{"compound": "Sc2GaTe", "space_group": "P6_3/mmc", "system": "substrate: Si(111)", "method": "r²SCAN+rVV10", "strain at the best simple match to Si(111) [%]": 0.6, "strain at the best match to Si(111) that keeps its symmetry [%]": 0.6, "strain at the best simple match to Si(111) that keeps its symmetry [%]": 0.6, "smallest cell that fits Si(111) within 2% [Å²]": 13}